ordered Hg0.5Zn0.5S in #115 by DFT (r2SCAN) -> cell parameter a 3.963 Å, c-axis length 5.746 Å
Mn-Ir-Al compound MnIr2Al4 in #166, (0001) surface plane, film thickness 20.1 Å by hybrid DFT (HSE06) -> D(E) averaged from about 0.2 eV below to about 0.2 eV above EF 0.268 states/eV per atom, spin polarization near the Fermi level -39.52 %, maximum site-projected spin moment 3.948 μ_B
chromium cobalt germanide (CrCo2Ge) in #65 by DFT (PBEsol) -> cell parameter a 5.553 Å, unit cell dimension b 5.556 Å, c-axis length 2.969 Å, density ρ 8.790 g/cc, average distance from each atom to its closest neighbor 2.462 Å, average distance d_avg from Cr to the 14 nearest atoms 2.625 Å
CsYMnBr6 in P312, (11-20) surface, 7.0 Å film by r2SCAN+rVV10 -> E_vac − E_CBM 3.53 eV
Fe7Pt6Pd in P4/mmm by MACE-MPA-0 (machine-learned potential) -> B0 199 GPa
WMo3S6Se2 in Imm2, neutral S vacancy (site 2 of 3), 24-atom cell, from the pure elements by DFT-LDA (remark: doubtful: it includes the strain energy of another functional's geometry) -> energy of formation 3.90 eV
potassium titanium oxide (K2Ti2O5) in #12, (010) surface plane, film thickness 3.8 Å by hybrid DFT (HSE06) -> valence band maximum below the vacuum level 5.63 eV
La2Pt3AgGe4 in P-4m2, neutral Pt vacancy (4-fold site), 30-atom cell by DFT (r2SCAN) -> D(E) averaged from about 0.4 eV below to about 0.4 eV above EF 0.408 states/eV per atom
NaFe2BiO6 in R3, neutral Bi vacancy, 40-atom cell, from the pure elements by DFT (PBEsol) -> energy of formation 3.89 eV
calcium lanthanum selenide (Ca4LaSe5) in #139, neutral missing calcium atom (site 2 of 2), cell size N_atoms = 30 by DFT (r2SCAN) -> D(E) averaged from about 0.4 eV below to about 0.4 eV above EF 0.081 states/eV per atom
CsClF6 in R-3m, (11-20) surface, 5.7 Å film by hybrid DFT (HSE06) -> calculated minimum direct energy gap 4.591 eV
lanthanum copper oxide (LaCuO3) in #14 by SevenNet-0 (machine-learned potential) (remark: without LO-TO splitting) -> maximum zone-center phonon frequency (no LO-TO splitting) 597 1/cm